Simulation summary

r2SCAN+U predicts that ZnFeGe2O6 (C2/c) has a C44 of 66.2 GPa, a C55 of 44.9 GPa, a C66 of 39.8 GPa, a C15 of 37.7 GPa, a C25 of 35.1 GPa and a C35 of 24.7 GPa.

DFT-r2SCAN predicts that Ni4ZnSb (C2/m) has a bare plasma frequency ωpl of 5.07 eV, a Fermi velocity vF (rms) of 4.42 ×10⁵ m/s, a ρλ of 9.06 ×10⁻¹⁶ Ω m², a lowest Drude plasma frequency of 4.30 eV, a largest principal value of ωp of 5.46 eV and a figure of merit ρλ along the optimal transport axis of 8.21 ×10⁻¹⁶ Ω m².

DFT-r2SCAN predicts that scheelite-type LiErF4 has a ΔHf of -4.10 eV atom⁻¹.

r2SCAN+rVV10 predicts that Cs4AuI2Br (P2/m) has an average Bader charge of Cs of 0.81 e, an average Bader charge of Au of -0.79 e, an average Bader charge of I of -0.81 e and an average Bader charge of Br of -0.84 e.

DFT-r2SCAN predicts that Cu2Sc2O5 (Pna21) has a bulk-to-shear modulus ratio of 2.30, a longitudinal wave velocity of 7.10 km/s, a transverse wave speed cT of 3.73 km/s, a Debye sound velocity vD of 4.17 km/s, a characteristic Debye temperature Θ of 554 K and a glass limit of κ_lat of 1.6 W/(m K).

r2SCAN+U gives LiCaUF8 (I-4) a magnitude of the spin contribution to the uranium magnetic moment in the presence of SOC of 0.77 μB and a net spin moment μS from a spin-orbit calculation of 0.90 μB per formula unit.

r2SCAN+U predicts that KCuScF6 (C2) has a Cu NQCC (absolute value) of 136 MHz, a highest pure quadrupole resonance frequency of copper of 68.1 MHz, a principal EFG component Vzz at the Sc site of 2.31 ×10²¹ V/m², a ηQ(Sc) of 0.61, a Sc NQCC (absolute value) of 12.3 MHz and a highest pure quadrupole resonance frequency of scandium of 2.54 MHz.

r2SCAN+U predicts that K3CrO4 (Fmm2) has a largest sphere-integrated spin magnetisation of 0.77 μB.

DFT-r2SCAN predicts that Zr5In4 (P63/mcm) has a d ln M/d ln V of 5.89 and a bulk modulus of 98.4 GPa.

DFT-r2SCAN gives Zr2CoNi6 (C2/m) a Co NQCC (absolute value) of 5.23 MHz and a highest pure quadrupole resonance frequency of cobalt of 1.11 MHz.

DFT-r2SCAN gives Ti2NbAlC (P4/mmm) a colour parameter L* of 75, an a* of -2, a color parameter b* of -5 and a CIELAB chroma C* of 6.

DFT-r2SCAN gives ordered Mg0.25Zn0.75F2 (Cm) a C46 of -3.8 GPa.

DFT-r2SCAN predicts that Sr2Ir2GaSn3 (Cm) has a resistivity × MFP, worst axis of 26.7 ×10⁻¹⁶ Ω m².

DFT-r2SCAN predicts that AuCr4Se8 (F-43m) has a principal EFG component Vzz at the Au site of 0.00 ×10²¹ V/m², a principal EFG component Vzz at the Cr site of 0.12 ×10²¹ V/m², a ηQ(Cr) of 0.00, a Cr NQCC (absolute value) of 0.442 MHz and a highest pure quadrupole resonance frequency of chromium of 0.221 MHz.

DFT-r2SCAN predicts that K2Ni12As7 (P-6) has a reflectivity (450 nm) of 43 %, a reflectivity (550 nm) of 56 %, a reflectivity (633 nm) of 60 % and a reflectivity (650 nm) of 60 %.

DFT-r2SCAN gives Li2TlGaO4 (I-42m) a Tl 6s PDOS per atom integrated over occupied states of 0.8, an occupied Tl 6s band center relative to the valence band maximum of -4.87 eV, a Tl 6p PDOS per atom integrated over occupied states of 0.8, an occupied Tl 6p band center relative to the valence band maximum of -2.25 eV, a Ga 4s PDOS per atom integrated over occupied states of 0.5 and an occupied Ga 4s band center relative to the valence band maximum of -4.55 eV.